{"formula": "LaAg3Zn2", "sg": "P6/mmm", "case": "neutral Ag vacancy, 36-atom cell", "xc": "HSE06 hybrid DFT", "density of states within about 0.4 eV of the Fermi level [states/eV per atom]": 0.478}
{"formula": "Ba2Au3Ge", "sg": "Pmm2", "case": "Pd-for-Au substitution (Pd_Au) (next to 3 Au), dopant: Pd, 8.33%", "xc": "HSE06 hybrid DFT", "density of states within about 0.4 eV of the Fermi level [states/eV per atom]": 0.408}